{"formula": "Ba2ZnCl6", "sg": "P-3", "xc": "r2SCAN+rVV10", "enthalpy of formation [eV/atom]": -2.47}